First-principles data

Pt3Au [Pm-3m] / PBEsol (remark: doubtful) / energy of mixing from Pt and Au in the Fm-3m structure 67.34 meV/atom